Computed values

r2SCAN meta-GGA run on interstitial hydrogen near the interface of an Al2O3 layer on In-terminated InAs(001), 2.0 Å into the InAs from interface 2, the lower cation-terminated (001) face of InAs against Al2O3, bonded to 1 As at charge +1, bonded to 1 In at charge -1 (remark: one site in one model; one charge is only metastable; the same calculation in HSE06 missed its lab check) finished: transition level above valence band of InAs (0/-1) = 0.46 eV